DFT results

Compound & Symmetry & Theory & Density [g/cm³] & Mean distance to the nearest neighbour [Å] & Lattice constant a [Å] & Lattice constant c [Å] & Mean distance from the Cd site to its 4 nearest neighbours [Å] \\
\hline
CuCdO2 & P4/nmm & DFT-PBEsol & 6.326 & 2.082 & 3.976 & 6.907 & 2.172 \\